Computed values

According to DFT-PBE, cubic K₂PtBr₆ (+3.6% shear strain between [110] and [001]) has a computed direct gap Eg,dir of 1.167 eV.
According to MACE-MPA-0 (machine-learned potential), ordered BaZr₀.₅Ti₀.₅O₃ (space group P4/mmm) (-2.25% biaxial strain in the (001) plane) has a strain energy Es of 15.30 meV/atom and a mean in-plane stress σ∥ (positive = tensile) of -8.069 GPa.
At the DFT-PBE level, fluorite CeO₂ (+3% shear strain between [110] and [001]) shows a static εr of 31.8. When unstrained CeO2 (Fm-3m) is measured, the static permittivity is 21.
According to rev-vdW-DF2, Sn₂SbS₂Br₃ (space group Cmc2₁) has a computed direct gap Eg,dir of 0.873 eV.
At the DFT-PBEsol level, B-Ta₂O₅ shows a me* of 1.81 m0.
According to rev-vdW-DF2, WTiMo₂Te₈ (space group Cm) (+1.5% biaxial strain in the (100) plane, other dimensions held) (remark: doubtful) has a strain energy Es of 4.588 meV/atom.
At the DFT-r2SCAN level, Pb3HfZr2O9 (space group P3m1) shows a lattice parameter a of 5.878 Å, a c of 7.303 Å, a ρ of 8.559 g/cm^3 and an average distance from each atom to its closest neighbor of 2.112 Å.
At the DFT-PBE level, ordered Ge₀.₂₅Si₀.₇₅ (space group R3) shows a computed direct gap Eg,dir of 0.809 eV.